Hf<sub>2</sub>ZrGa<sub>3</sub> in Cmmm, no. 65
functional: r2SCAN
density of states within about 0.2 eV of the Fermi level: 0.584 states/eV per atom

NiPtAl<sub>2</sub> in Fm-3m, no. 225, on the lattice of NiCuAl2
functional: r2SCAN
density of states within about 0.2 eV of the Fermi level: 0.351 states/eV per atom
mean Fermi velocity: 8.524 10⁵ m/s
largest spin moment on one atom: 0.000 μB
Drude plasma energy (mean over directions): 7.702 eV
resistivity times mean free path, ρλ (mean over directions): 7.575 10⁻¹⁶ Ω m²

L21 Co<sub>2</sub>MnSb, at 1.5 GPa
functional: HSE06
density of states within about 0.2 eV of the Fermi level: 0.184 states/eV per atom
spin polarisation near the Fermi level: 56.85 %
largest spin moment on one atom: 3.857 μB

Cd<sub>2</sub>Au<sub>3</sub>Si in R-3m, no. 166, on the lattice of Cd2Ni3Si
functional: HSE06
density of states within about 0.2 eV of the Fermi level: 0.154 states/eV per atom

LaAgCuAl<sub>3</sub> in P-6m2, no. 187, on the lattice of LaAgCuZn3
functional: PBEsol
density of states within about 0.2 eV of the Fermi level: 0.267 states/eV per atom
Drude plasma energy (mean over directions): 4.255 eV
Drude plasma energy (in the basal plane): 4.500 eV
Drude plasma energy (along c): 3.716 eV
resistivity times mean free path, ρλ (mean over directions): 19.07 10⁻¹⁶ Ω m²
resistivity times mean free path, ρλ (in the basal plane): 16.96 10⁻¹⁶ Ω m²

BaPt4Cd in F-43m, on the lattice of BaPt4In
functional: HSE06
density of states within about 0.2 eV of the Fermi level: 0.473 states/eV per atom

MoPt in Pmma, +1.2% shear strain between [010] and [001]
functional: r2SCAN+SOC
density of states within about 0.2 eV of the Fermi level: 0.671 states/eV per atom
mean Fermi velocity: 3.782 10⁵ m/s
energy relative to the unstrained cell: 0.919 meV/atom
shear stress: 1.613 GPa

AuPd in Pmmn, no. 59
functional: LDA
remark: doubtful: the average over energy may be far from the value at the Fermi level itself, and can even change the other way
density of states within about 0.2 eV of the Fermi level: 0.955 states/eV per atom
mean Fermi velocity: 3.268 10⁵ m/s

TaZnAl in P4/nmm, no. 129
functional: BLYP
density of states within about 0.2 eV of the Fermi level: 0.478 states/eV per atom

VWIr2 in Cmmm
functional: TPSS
density of states within about 0.2 eV of the Fermi level: 0.782 states/eV per atom
mean Fermi velocity: 4.841 10⁵ m/s

IrCu<sub>3</sub> in Pm-3m, no. 221
functional: SCAN+rVV10
remark: doubtful
density of states within about 0.2 eV of the Fermi level: 0.632 states/eV per atom

ZnSiAs2 in R3m, at 6 GPa
functional: SCAN
density of states within about 0.2 eV of the Fermi level: 0.112 states/eV per atom

AuPt<sub>3</sub> in Pmmm, no. 47, on the lattice of RhPt3
functional: PBEsol
density of states within about 0.2 eV of the Fermi level: 1.282 states/eV per atom
mean Fermi velocity: 3.509 10⁵ m/s
Drude plasma energy (mean over directions): 6.792 eV
resistivity times mean free path, ρλ (mean over directions): 5.502 10⁻¹⁶ Ω m²

AgCu<sub>2</sub>Al in P4/mmm, no. 123
functional: PBEsol
density of states within about 0.2 eV of the Fermi level: 0.284 states/eV per atom
mean Fermi velocity: 10.67 10⁵ m/s
shear modulus (Hill average): 41.14 GPa
Young's modulus (Hill average): 112.4 GPa
elastic constant C11: 184.4 GPa
elastic constant C12: 95.32 GPa

TaCr2SiC4 in P3m1, at 4.5 GPa
functional: HSE06
density of states within about 0.2 eV of the Fermi level: 0.234 states/eV per atom
spin polarisation near the Fermi level: -25.53 %
largest spin moment on one atom: 2.140 μB

L12 CrNi<sub>3</sub>, +2% uniaxial strain along [001]
functional: WC
density of states within about 0.2 eV of the Fermi level: 1.182 states/eV per atom
mean Fermi velocity: 2.050 10⁵ m/s
spin polarisation near the Fermi level: 77.34 %
largest spin moment on one atom: 2.299 μB

MoRu<sub>3</sub>Ge<sub>2</sub> in P4/mmm, no. 123
functional: LDA
density of states within about 0.2 eV of the Fermi level: 0.549 states/eV per atom
shear modulus (Hill average): 115.5 GPa
Young's modulus (Hill average): 305.0 GPa
elastic constant C11: 473.5 GPa
elastic constant C12: 152.9 GPa
elastic constant C13: 218.9 GPa

Ta2WCN2 in Amm2
functional: HISS+SOC
density of states within about 0.2 eV of the Fermi level: 0.034 states/eV per atom

PdF3 in R-3c
functional: r2SCAN
density of states within about 0.2 eV of the Fermi level: 0.562 states/eV per atom

Mn<sub>2</sub>CSb in P6<sub>3</sub>/mmc, no. 194, on the lattice of Nb2CSb
functional: r2SCAN+SOC
density of states within about 0.2 eV of the Fermi level: 0.735 states/eV per atom
largest spin moment on one atom: 3.700 μB
largest orbital moment on one atom, in size: 0.007 μB

HgSn<sub>4</sub>Se<sub>5</sub> in I4/m, no. 87
functional: TASK
density of states within about 0.2 eV of the Fermi level: 0.233 states/eV per atom

WPdPt in Cmcm, no. 63
functional: HSE06
density of states within about 0.2 eV of the Fermi level: 0.483 states/eV per atom

Sc<sub>2</sub>PSe in P4/mmm, no. 123
functional: TM
density of states within about 0.2 eV of the Fermi level: 0.367 states/eV per atom
mean Fermi velocity: 6.650 10⁵ m/s

TiAg<sub>2</sub>Sb in P4/mmm, no. 123
functional: HISS
density of states within about 0.2 eV of the Fermi level: 0.425 states/eV per atom
mean Fermi velocity: 5.092 10⁵ m/s

LuRhPtAu in Pmmm, no. 47, on the lattice of ScRhPtAu
functional: SCAN+rVV10
density of states within about 0.2 eV of the Fermi level: 0.672 states/eV per atom
mean Fermi velocity: 3.752 10⁵ m/s

MoRu in Pm-3m, on the lattice of VRu
functional: vdW-DF-cx
density of states within about 0.2 eV of the Fermi level: 1.849 states/eV per atom
mean Fermi velocity: 3.758 10⁵ m/s

In<sub>2</sub>Ga<sub>2</sub>N<sub>3</sub>Sb in R3m, no. 160, at 8 GPa
functional: r2SCAN+SOC
density of states within about 0.2 eV of the Fermi level: 0.126 states/eV per atom

Ta<sub>3</sub>S<sub>2</sub> in I4/mmm, no. 139
functional: vdW-DF2
density of states within about 0.2 eV of the Fermi level: 0.436 states/eV per atom

La<sub>7</sub>In in Fm-3m, no. 225, +4.5% uniaxial strain along [110]
functional: r2SCAN
density of states within about 0.2 eV of the Fermi level: 1.345 states/eV per atom
energy relative to the unstrained cell: 5.858 meV/atom
uniaxial stress, positive in tension: 1.292 GPa

Y4Au3Li in P4/mmm
functional: PBEsol
density of states within about 0.2 eV of the Fermi level: 0.689 states/eV per atom
shear modulus (Hill average): 31.68 GPa
Young's modulus (Hill average): 81.81 GPa
elastic constant C11: 111.3 GPa
elastic constant C12: 52.77 GPa
elastic constant C13: 44.51 GPa

A15 V3Ir in Pm-3n, -1.5% uniaxial strain along [001]
functional: r2SCAN+SOC
density of states within about 0.2 eV of the Fermi level: 0.533 states/eV per atom
energy relative to the unstrained cell: 4.155 meV/atom
uniaxial stress, positive in tension: -6.636 GPa

NbV<sub>2</sub>C in Cmcm, no. 63
functional: LDA
density of states within about 0.2 eV of the Fermi level: 0.527 states/eV per atom